Task: estimate the PBEsol+D3(BJ) result for orthorhombic ordered AgGe0.5Si0.5Te2 (space group #42) (+2% uniaxial strain along [001]).
Answer: D(E) averaged from about 0.2 eV below to about 0.2 eV above EF 0.053 states/eV per atom

Task: estimate the OFR2 result for trigonal InGeP (space group #156).
Answer: D(E) averaged from about 0.2 eV below to about 0.2 eV above EF 0.301 states/eV per atom, average electron speed at the Fermi level 9.779 10⁵ m/s and E − E(P63mc) -38.88 meV per atom

Task: estimate the PBEsol result for orthorhombic Sr2Ni4GeP3 (space group #38) (remark: doubtful: it relaxed to a cell whose proportions differ from the given one's by over 8%).
Answer: E_f -0.78 eV/atom

Task: estimate the HSE06 result for rhombohedral Mg2ScVO6 (space group #146) (remark: doubtful: it includes the strain energy of another functional's geometry).
Answer: E_f -2.91 eV/atom

Q: What does PBEsol give for cubic PuAl3 (remark: not the ground state)?
A: The D(E) averaged from about 0.2 eV below to about 0.2 eV above EF is 1.949 states/eV per atom, the average electron speed at the Fermi level is 1.458 10⁵ m/s, the DOS spin polarization near EF is 72.29 %, the Voigt–Reuss–Hill shear modulus is 63.20 GPa, the isotropic Young's modulus in the Voigt–Reuss–Hill (VRH) scheme is 151.9 GPa and the single-crystal elastic constant C11 is 153.1 GPa.

Q: What does r2SCAN give for tetragonal Ta2WGe2 (space group #127)?
A: The E_f is -0.11 eV/atom.

Q: What does PET-MAD-S 1.6 (machine-learned potential) give for trigonal ordered Rb0.5K0.5PbP (space group #156)?
A: The single-crystal elastic constant C44 is 18.94 GPa, the ν_VRH is 0.241, the vL (polycrystal) is 3.072 km s⁻¹, the shear sound speed (polycrystalline) is 1.795 km s⁻¹ and the Debye characteristic temperature from elastic data is 186.4 K.

Q: What does r2SCAN give for orthorhombic Pd6AlSn (space group #38)?
A: The E_f is -0.55 eV/atom.